Computed values

With DFT-PBE, we obtain for VRu (Pm3̄m, #221) (constrained to the VFe lattice) a DOS near E_F (about ±0.2 eV) of 1.321 states/eV per atom, a mean Fermi velocity ⟨v_F⟩ of 3.575 10⁵ m/s, an unscreened plasma energy averaged over polarisation directions of 6.794 eV and a mean ρ_0 × λ over crystal directions of 4.596 10⁻¹⁶ Ω m².

With DFT-r2SCAN, we obtain for ThCu₂Ge₂ (I4/mmm, #139) a DOS near E_F (about ±0.2 eV) of 0.314 states/eV per atom.